DFT results

- single Cu adatom on Ru(0001) with Ni in a quarter of its top layer: r²SCAN+rVV10 (remark: the added element's arrangement is assumed) distance to the nearest Ni atom (at its lowest site) 2.36 Å, height above the clean surface's outermost atom (at its lowest site) 1.83 Å, Bader charge (at its lowest site) 0.05 e, magnitude of its Hirshfeld spin moment (at its lowest site) 0.00 μB
- L12 scandium trialuminide, germanium substitutional on scandium: PBEsol (remark: not checked against measurements) change in formation energy at a hydrostatic volume change of -1.5% 22 meV, change in formation energy at a hydrostatic volume change of +1.5% -23 meV, change in formation energy at -2% biaxial strain in the (001) plane 27 meV, change in formation energy at +2% biaxial strain in the (001) plane -62 meV, change in formation energy at -1% strain under uniaxial stress along [100] 7 meV, change in formation energy at +1% strain under uniaxial stress along [100] -12 meV
- bare W(110) slab, isopropoxodimethylaluminium adsorbed on a full inhibitor layer of aniline (bound by aniline → C6H6N* + ½ H2; 2.0 per nm²), 1.48 nm² periodic slab model: transition-state theory on optB88-vdW//r²SCAN+rVV10 (remark: not checked against measurements; with estimated vibrations) Arrhenius activation energy of molecular desorption (250 °C) 1.46 eV, log10 of the rate constant of molecular desorption in s⁻¹ (150 °C) 2.5, log10 of the rate constant of molecular desorption in s⁻¹ (250 °C) 5.8, log10 of the rate constant of molecular desorption in s⁻¹ (350 °C) 8.1
- 3R-molybdenum(IV) sulfide, fluorine interstitial, μi = μi(pure element) for every species: rev-vdW-DF2 with HSE06 band edges (remark: a lower state may be missing; not checked against measurements) formation energy with Fermi level in mid gap -0.74 eV, most stable charge with Fermi level in mid gap -1 e
- Hf0.5Zr0.5O2 (Pca2₁), (001) film, -1% biaxial strain, Hf16Zr16O64 SQS cell, homogeneous polarization switching with polar and spacer layers interchanged: r²SCAN+rVV10 (remark: this method missed its lab check; real films switch at far lower fields) intrinsic coercive field from the path's steepest slope (forward) 15.5 MV/cm, intrinsic coercive field from the path's steepest slope (backward) 15.5 MV/cm
- CsCl-type ScAu, at the r2SCAN equilibrium geometry: r²SCAN + spin-orbit coupling (remark: the lattice has imaginary phonons at 295 K in one or more functionals) product ρλ of resistivity and mean free path (constant mean free path) 10.2 ×10⁻¹⁶ Ω m²
- Ge DB backed by three Ge atoms near the Ge(001)/HfO2 interface, 0.7 Å into the Ge from interface 2, the lower (001) face of Ge against HfO2, total charge 0, reaction: Ge• + H2 → Ge-H + H: RPBE (remark: one path at one site in one model; the released atom ends up bonded, not free; an end point may not be fully relaxed; not checked against measurements) energy of the initial state relative to the neutral dangling bond alone and H2 in the gas 0.87 eV, reaction energy from separated reactants to separated products 1.73 eV
- Si(100)-(2×1):H with one H per dimer atom, reaction Si-H* + Si2Cl6 → Si-Cl* + SiH(SiCl3)Cl2, 1.18 nm² surface unit cell, gas-phase pressure of 10 Pa: transition-state theory on rev-vdW-DF2//r²SCAN+rVV10 (remark: this method missed its lab check on sticking probabilities) log10 of the net rate per site in s⁻¹, ignoring competing reactions (150 °C) -12.2, log10 of the net rate per site in s⁻¹, ignoring competing reactions (250 °C) -10.0, log10 of the net rate per site in s⁻¹, ignoring competing reactions (350 °C) -8.5, log10 of the net rate per site in s⁻¹, ignoring competing reactions (450 °C) -7.4
- MoOCl3 adsorbed on Mo(321): detailed balance with unit sticking on optB88-vdW//rev-vdW-DF2 (remark: the same calculation in rev-vdW-DF2 missed its lab check on binding energies; some starts fell apart, so it may be short-lived) log10 of the desorption rate constant in s⁻¹ (200 °C) -47.6, log10 of the desorption rate constant in s⁻¹ (300 °C) -36.0, log10 of the desorption rate constant in s⁻¹ (400 °C) -27.8
- zincblende Al0.67Sc0.33N with 16.7% In cation substitution, cell and ions relaxed to zero stress, single Al24Sc16In8N48 SQS cell: r²SCAN+rVV10 effective coordination number of Al 4.0, mean bond length of Al 1.919 Å, effective coordination number of Sc 4.0, mean bond length of Sc 2.077 Å, effective coordination number of In 4.0, mean bond length of In 2.140 Å
- isolated neutral Cl–Kr diatomic system, lowest state found, head-on (180° c.m. scattering), c.m. energies: scalar-relativistic LDA (remark: not checked against measurements) distance of closest approach (at 1 eV) 2.114 Å, distance of closest approach (at 3 eV) 1.919 Å, distance of closest approach (at 10 eV) 1.636 Å, distance of closest approach (at 30 eV) 1.341 Å, distance of closest approach (at 100 eV) 1.048 Å, distance of closest approach (at 300 eV) 0.776 Å
- Pbcn ZrO2 (101) slab in vacuum (3 cation layers), bare slab, Miller indices for a 5.0 × 5.6 × 5.2 Å cell: r²SCAN on r²SCAN+rVV10 geometries (remark: not checked against measurements) energy of the crystal that it was cut from relative to the bulk monoclinic (P21/c) phase 125.9 meV per cation